- Ru(0001) with 1 ML of H in fcc sites, surface Ru atom (bonded to 3 H and 9 Ru, and to P of the adsorbate; 0.4 Å above the adsorbate-free surface's top heavy atom) beside intact adsorbed PCl3, adsorbate coverage of 0.99 per nm²: r2SCAN on r2SCAN+rVV10 geometries Bader charge of Ru (ground state) 0.16 e, Bader charge of Ru (with the core hole, counting its charge) -0.16 e
- Ru atom inserted into amorphous MgAl2O4, charge: 0, configurational average over supercells: r2SCAN (remark: a learned potential made the glass; an electronic state is unsure) Bader charge of Ru (at the transition state of migration) -0.15 e, net spin moment (at the transition state of migration) 1 μB, distance from Ru to its nearest atom (at the transition state of migration) 2.02 Å, strain energy of the glass (at the transition state of migration) 1.75 eV
- an extra Ru atom in amorphous SrTiO3, charge +2, mean over cells: r2SCAN (remark: a learned potential made the glass) Bader charge of Ru (at the start of migration) 1.08 e, net spin moment (at the start of migration) 1 μB, distance from Ru to its nearest atom (at the start of migration) 2.00 Å, strain energy of the glass (at the start of migration) 3.13 eV
- Ru atom inserted into amorphous GeO2, q = +1, ensemble mean over amorphous models, lowest-energy site in each: r2SCAN (remark: a learned potential made the glass) Bader charge of Ru 1.27 e, net spin moment 1 μB